Computed values

| Formula | Space group | Case | Functional | Result | measured |
|---|---|---|---|---|---|
| Au2SiO3 | P2_12_12_1 | - | HSE06 | computed lowest direct bandgap 2.15 eV | - |
| Zn3SeS2 | P3m1 | - | r2SCAN+rVV10 | formation energy per atom -0.91 eV per atom | - |
| ScInTe3 | R-3m | no spin | r²SCAN | formation energy per atom -0.92 eV per atom | - |
| Y7Sc24MoO48 | R-3 | - | r²SCAN | ρ 4.25 g/cm3; energy relative to the most stable decomposition products 41 meV/atom; atomisation energy per atom 7.11 eV per atom | - |
| Co6Si2B | P-62m | (11-21) face | r²SCAN | specific surface energy 2.25 J/m² | - |
| bismuth indium sulfide BiInS2 | R-3m | - | r2SCAN+rVV10 | formation energy per atom -0.42 eV per atom | - |
| La12Ni23Rh36Ga | P-6m2 | - | r²SCAN | average volume per atom 16.1 Å³ per atom | - |
| Sc2Co2Ni15 | R-3m | - | r2SCAN, from the Fermi surface | mean plasma frequency 3.33 eV | - |
| Zr-Zn-Sn compound Zr5ZnSn3 | P6_3/mcm | (11-20) face | r²SCAN | E_vac − EF 4.18 eV | - |
| rock-salt CaS | - | - | r²SCAN | bulk modulus 61 GPa | bulk modulus = 64 GPa |
| barium zinc oxide BaZn2O3 | Immm | gap: HSE06, wavelength: 589, thickness: 500 | r2SCAN with independent particles and HSE06's gap | variation of the optical absorption onset with polarisation 0.38 eV; α at λ = 589 nm 0.00 per μm; maximum theoretical power conversion efficiency (PCE) of a solar absorber layer 500 nm thick 0.2 %; high-frequency dielectric constant ε∞ in the independent-particle approximation 4.00; Abbe number 30.3 | - |
| SrLa2O4 | Fd-3m | - | HSE06 with spin-orbit coupling where it matters, at 300 K | density of states effective mass for electrons mde with the HSE06 hybrid functional 0.48 m_e | - |
| Cu2CdSiTeSe3 | Cm | - | r2SCAN+rVV10 | ρ 5.61 g/cm3; energy relative to the most stable decomposition products 18 meV/atom; atomisation energy per atom 3.51 eV per atom | - |
| Y-Rh-Ga compound Y3Rh3Ga8 | Immm | - | r²SCAN | bulk modulus 105 GPa | - |
| Ca-Zn compound CaZn2 | P6_3/mmc | - | r²SCAN | magnetic moment 0.00 μB per atom | - |
| barium indium phosphide BaIn2P2 | P2_1/m | - | HSE06 | computed lowest direct bandgap 0.95 eV; computed Eg (with SOC) 0.95 eV | - |
| X2-Sc2SiO5 | C2/c | - | r²SCAN | modulus of rigidity (G) 70 GPa; modulus of elasticity 178 GPa | - |
| Zr-Pt-Ga compound Zr6PtGa | Pm-3 | (111) face | RPBE | energy of hydrogen adsorption with the revised Perdew–Burke–Ernzerhof (RPBE) functional -1.05 eV | - |
| lithium ytterbium chloride LiYb2Cl5 | C2/c | - | r2SCAN+rVV10 | average volume per atom 21.2 Å³ per atom | - |
| Zn2GeSe4 | I-42m | - | DD-RSH-CAM with spin-orbit coupling | computed DD-RSH-CAM Eg(min. direct) − Eg(fundamental) 0.00 eV | - |
| Mo-Pd compound Mo2Pd3 | I4/mmm | (001) face | r²SCAN | specific surface energy 1.49 J/m² | - |
| gallium aluminum antimonide GaAlSb2 | R3m | (11-20) face | r²SCAN | electron affinity Eea calculated with a semilocal XC functional 4.18 eV; ionisation energy I at the semilocal level 4.85 eV | - |
| SbAsTe3 | C2/m | - | HSE06 with spin-orbit coupling | computed band gap 0.35 eV | - |
| Ag2TeSe | Cm | neutral Te vacancy | r2SCAN+rVV10 | change in net spin moment caused by a single vacancy 0.00 μB | - |